DFT results

dicobalt hexacarbonyl tert-butylacetylene adsorbed on bare Rh(111), coverage 1.01 per nm², reacted: split into Co2C10H10O4 (on Rh) and 2 × CO (on Rh), 1 C-H and 2 Co-C bonds opened and 1 Co-H bond formed | rev-vdW-DF2 (remark: the same calculation in r2SCAN+rVV10 missed its lab check; other products may be lower) | reactive adsorption energy from the gas (negative if exothermic) -6.67 eV
interstitial oxygen near the interface between amorphous Al2O3 and the underlying amorphous InGaZnO4, 2.3 Å into the amorphous Al2O3 from interface 1, bonded to 1 Al + 1 In + 1 O at charge +1, bonded to 2 Al + 1 In at charge -2, Fermi level at the VBM of amorphous InGaZnO4, against O2 molecules | r²SCAN (remark: one site in one model; not checked against measurements) | formation energy (charge +1) 0.69 eV
Au_6 cluster on monolayer WS2, lowest form found, unreacted with the surface | rev-vdW-DF2 (remark: the same calculation in r2SCAN+rVV10 missed its lab check) | binding energy per atom against isolated adatoms (positive if bound) 1.42 eV | energy to detach one atom as an isolated adatom 2.26 eV | energy per atom relative to the bulk metal 1.12 eV | binding energy per atom against free atoms (positive if bound) 2.25 eV | energy to split into adsorbed clusters of 4 and 2 atoms 1.51 eV | energy to split into adsorbed clusters of 3 and 3 atoms 2.54 eV
amorphous In-Ga oxide (In:Ga = 1:1), In atom (neighbours O at 2.12, 2.13, 2.18, 2.19 and 2.29 Å; nearest metal Ga at 3.06 Å; 5.94 Å from the defect) at an O vacancy holding one H (charge 0; as H on metal; the missing O was bonded to 3 In; nearest metals In at 1.9 Å, In at 2.1 Å, Ga at 3.2 Å, In at 3.3 Å and In at 3.5 Å) | LAK on r2SCAN geometries (remark: a learned potential made the glass; it may ionize in a larger cell; this form is never the stable one in HSE06) | net s spin on the atom (in its PAW sphere) 0.003 electrons | net p spin on the atom (in its PAW sphere) 0.000 electrons | net d spin on the atom (in its PAW sphere) 0.000 electrons
hydroxylated monoclinic HfO2(-111), with 2.3 terminal OH and 2.3 bridging OH per nm², surface O atom (bonded to H and Hf, and to Zn of the adsorbate; accepting an H bond from O; level with the adsorbate-free surface's top heavy atom) beside intact adsorbed ZnEt2, coverage 0.76 per nm² | PBEsol ΔSCF on r2SCAN+rVV10 geometries (remark: its lab check passed, but had no case like this) | core-level O 1s binding energy (from the vacuum level of the adsorbate-free surface, calibrated to one measured line) 536.62 eV | core-level O 1s binding-energy shift (relative to the substrate's own line) 1.27 eV
gas-phase reaction Ru(EtCp)Me(CO)2 → Ru(EtCp)Me(CO) + CO | ωB97M-V//PBE0-D3(BJ) (remark: this method missed its lab check) | bond dissociation enthalpy at 298 K 191.5 kJ/mol | Gibbs energy of reaction at 298 K and 1 bar 142 kJ/mol | Gibbs energy of reaction at 500 K and 1 bar 108 kJ/mol | Gibbs energy of reaction at 700 K and 1 bar 74 kJ/mol
α-quartz SiO2, Al_Si–V_O center, in its lowest form at each charge | DD-r2SCAN (remark: not checked against measurements) | lowest principal value of the elastic dipole (positive if it expands the crystal) (charge -1, Fermi level at the valence band top) -3.1 eV | middle principal value of the elastic dipole (positive if it expands the crystal) (charge -1, Fermi level at the valence band top) 1.7 eV | highest principal value of the elastic dipole (positive if it expands the crystal) (charge -1, Fermi level at the valence band top) 4.3 eV
beta-Si3N4 (space group P63/m), Ga on Si's site, charge -1, no free-carrier scattering, 1e20 defects/cm³, averaged over directions | PBEsol (partly with r2SCAN force constants) + T-matrix and Boltzmann transport (remark: the same calculation in r2SCAN missed its lab check on dopants that give free carriers; the defect's scattering is probably a little low; this method makes the pure crystal's conductivity far too high) | lattice thermal conductivity at 300 K (free paths limited by boundaries to 20 nm) 16.7 W/(m K) | lattice thermal conductivity at 300 K (free paths limited by boundaries to 100 nm) 31.1 W/(m K) | lattice thermal conductivity at 300 K (free paths limited by boundaries to 1000 nm) 52.4 W/(m K)